Computed values

At the HSE06 on r²SCAN geometries level, an O atom (bonded to 2 In and 2 Zn; 3.94 Å from the defect) at interstitial H (charge -1; as H on metal; nearest metals In at 1.9 Å, In at 1.9 Å, Zn at 2.9 Å, Ga at 3.1 Å and Zn at 3.7 Å) in a-InGaZnO4 cooled at a rate of 270 × 10¹² K/s (remark: such values missed their lab check; a learned potential made the glass; usually not the lowest form at this charge) shows an oxygen-17 quadrupolar coupling C_Q of -2.69 MHz.